Computed values

Task: estimate the GGA-PBEsol result for aluminum on the germanium site (site 2 of 2) in Ge2Si5C5Sn2 [R3m] (1 out of 6) (remark: doubtful: it relaxed to a cell whose proportions differ from the given one's by over 8%).
Answer: DOS near E_F (about ±0.4 eV) 0.165 states/eV per atom

Task: estimate the r²SCAN result for AlTi2C MAX phase.
Answer: DOS near E_F (about ±0.4 eV) 0.360 states/eV per atom

Task: estimate the HSE result for arsenic on the silicon site (14-fold site) in NbTi2Si6 [C222] (1 out of 24).
Answer: DOS near E_F (about ±0.4 eV) 0.231 states/eV per atom

Q: What does PBEsol+SOC give for a neutral uranium-site vacancy in AuUSb2 [P4/nmm] (periodic cell with 32 atoms)?
A: The DOS near E_F (about ±0.4 eV) is 1.354 states/eV per atom, the total spin magnetic moment of the cell is 2.676 μB, the maximum spin magnetic moment on a single atom is 1.649 μB and the max. abs. orbital moment on a single atom is 2.332 μB.

Task: estimate the rev-vdW-DF2 result for Rh substituting for Zr in 1T-ZrTe2 [P-3m1] (1 in 9).
Answer: DOS near E_F (about ±0.4 eV) 0.344 states/eV per atom

Q: What does r²SCAN give for orthorhombic CoLa2O4?
A: The DOS near E_F (about ±0.4 eV) is 0.139 states/eV per atom, the degree of spin polarisation around E_F is -52.04 % and the maximum spin magnetic moment on a single atom is 2.266 μB.
In experiments on it, the ordered moment is 2.9 μB (for Co).

Q: What does r²SCAN give for NiPtCoMn [Pmmm]?
A: The DOS near E_F (about ±0.4 eV) is 0.579 states/eV per atom, the degree of spin polarisation around E_F is -39.51 % and the maximum spin magnetic moment on a single atom is 3.847 μB.

Task: estimate the r²SCAN result for a neutral Nb vacancy in Hf5NbN6 [P-6m2] (48-atom cell).
Answer: DOS near E_F (about ±0.4 eV) 0.252 states/eV per atom